First-principles data

tetragonal TiSrO2 in P4/mmm by r2SCAN+U => ΔH_f -2.87 eV atom⁻¹
monoclinic WVScO7 in P21/c by r²SCAN => volume per atom 12.7 Å³ per atom
trigonal TcOsBiO6 in P-31c by r²SCAN => shear modulus 54 GPa, elastic modulus (E) 144 GPa
orthorhombic Ge2C in Cmmm by r²SCAN => volume per atom 19.9 Å³ per atom
tetragonal CoSrP(114) surface in I41md by r²SCAN => surface energy σ 0.81 J/m^2
rhombohedral Pd2Ti4La in R-3m by r²SCAN (remark: the magnetic order is undecided) => magnetic moment 0.00 μ_B/atom
orthorhombic Nb3HfS2 in Pmma by r²SCAN => incompressibility 71 GPa
monoclinic TaIn2O5 in Cc by r²SCAN => theoretical E_g 2.41 eV
tetragonal AlAgV2 in P4/nmm by r²SCAN => magnetic moment 0.00 μ_B/atom
trigonal Sb2B9N9 in P321 by the RPA on formation and cohesion (on r2SCAN's orbitals) => ΔE_f^RPA -1.15 eV atom⁻¹, RPA atomization energy per atom 6.09 eV atom⁻¹
orthorhombic MoSr2O5 in Pnma by r²SCAN => theoretical density 5.37 g/cm³, energy relative to the most stable decomposition products 11 meV atom⁻¹, cohesive energy 5.75 eV atom⁻¹
monoclinic OsSbTe in P21/c by G0W0@r2SCAN (with r2SCAN's spin-orbit coupling added) => minimum vertical band gap from one-shot GW with spin-orbit coupling 1.40 eV, theoretical energy difference between the lowest direct and fundamental quasiparticle gaps (G₀W₀ including spin–orbit coupling) 0.24 eV
delafossite AlCuO2 in R-3m by r2SCAN+rVV10 => theoretical density 5.18 g/cm³, cohesive energy 5.72 eV atom⁻¹ [expt.: density = 5.104 g/cm³ (rhombohedral, X-ray)]
orthorhombic Fe10YGe2 in Immm by r²SCAN => volume per atom 13.4 Å³ per atom
MgGe2Bi2 in P3 by r2SCAN+rVV10 => ΔH_f -0.03 eV atom⁻¹
monoclinic Au4S in Pm by r2SCAN+rVV10 => ΔH_f 0.09 eV atom⁻¹